Calculated properties

At the PBEsol level, the point defect Mg_Al in Al2 Ga1 In3 N6 in No. 5 (1/8 substitution) shows a substitution energy of 2.89 eV.
According to HSE06, Ir1 La2 Mg4 Rh1 in No. 38 has a calculated bandgap of 0.00 eV.
According to r2SCAN, MnFe6Pt3Ni4 in P4mm has an enthalpy of formation of -0.19 eV atom⁻¹.
At the r2SCAN level, the point defect Zn_Ga in Ga2 In6 Sr1 in No. 123 (1/8 substitution) shows a substitution energy of 0.04 eV.
At the TM level, Be2 Hf1(11-20) in No. 191 (7.5 Å thick film) shows a vacuum work function of 4.42 eV.
At the HISS level, the point defect Cl_Se in Se2 Ti3 in No. 139 (1/10 substitution) shows an average DOS within approximately ±0.4 eV of the Fermi level of 0.327 states/eV per atom.
At the PET-OMat-S (machine-learned potential) level, Mg2V3O8 in C2/m shows a modulus of rigidity (Hill average) of 46.58 GPa, an E_VRH of 125.0 GPa, an isotropic Poisson ratio (VRH) of 0.342, a polycrystalline longitudinal elastic wave velocity v_l of 7.137 km s⁻¹, a speed of sound (shear waves, polycrystal) of 3.496 km s⁻¹ and a Debye temperature from elastic wave velocities of 525.0 K.
At the r2SCAN level, Mg4Pt2AgPd5 in C2/m shows an average DOS within approximately ±0.4 eV of the Fermi level of 0.393 states/eV per atom and an alloy formation enthalpy from the Cmmm parent compounds Mg₂PtPd₃ and Mg₂PtAg₃ of -9.724 meV per atom.
According to r2SCAN, Bi substituting for Sn in CaSnO3 in Pnma (1 in 8) has a net spin magnetization integrated over the cell of 1 μ_B and a highest spin magnetic moment among all atomic sites of 0.159 μ_B.
According to PET-OMAD-S (machine-learned potential), MoCuAl4 in P4/mmm has a B_0 of 103 GPa.
At the HISS level, the point defect Nb_Ta in Al1 Ge1 Ta4 in No. 124 (1/16 substitution) shows an average DOS within approximately ±0.4 eV of the Fermi level of 0.408 states/eV per atom.
At the HSE06 level, Au1 Mg2 Y1(100) in No. 63 (10.9 Å thick film) (remark: doubtful: it includes the strain energy of another functional's geometry) shows a surface formation energy of 1.08 J/m².
At the r2SCAN level, Br3 Cs1 In1(110) in No. 225 (16.1 Å thick film) shows a calculated minimum vertical band gap of 1.299 eV.
At the r2SCAN level, Ca1 S2 Sn1 in No. 123 shows a B_0 of 60 GPa.
At the LDA level, Bi1 In4(001) in No. 12 (5.5 Å thick film) (remark: doubtful) shows a vacuum work function of 3.95 eV.
At the PBEsol level, La1 Ni1 S3 Sc1(010) in No. 11 (3.7 Å thick film) shows an electron affinity (EA) of 3.23 eV.
According to BEEF-vdW, Se2 Te1 Zn3 in No. 186 has an elastic modulus C13 of 25.32 GPa, an elastic modulus C33 of 97.46 GPa, an elastic modulus C44 of 19.40 GPa and an isotropic Poisson ratio (VRH) of 0.290.
According to HSE06, Cu1 In2 Ni2(10-10) in No. 164 (14.3 Å thick film) has an average DOS within approximately ±0.2 eV of the Fermi level of 0.388 states/eV per atom.
According to PBEsol, Co3 Mn1(0001) in No. 166 (9.9 Å thick film) (remark: doubtful: the cells may be in different spin or electronic states, so their differences needn't come from the stated change) has a net magnetization of 0.99 μ_B/atom.
At the TASK level, As2 Ga3 In2 Sb3(100) in No. 44 (8.6 Å thick film) shows a calculated minimum vertical band gap of 1.068 eV.
According to HSE06, the point defect As_S in Al1 Cu1 S1 Te1 in No. 24 (1/8 substitution) (remark: doubtful: it includes the strain energy of another functional's geometry) has a substitution energy of 2.02 eV.
At the vdW-DF3-opt2 level, La1 Sc5 Zn4(101) in No. 123 (6.5 Å thick film) shows an average DOS within approximately ±0.2 eV of the Fermi level of 1.355 states/eV per atom.
According to PBEsol, Ag3 Mg1(0001) in No. 194 (4.7 Å thick film) (remark: doubtful) has a vacuum work function of 4.15 eV.
At the r2SCAN level, the (010) surface of UMoC2 in Pnma (7.9 Å film) shows a surface formation energy of 3.02 J/m².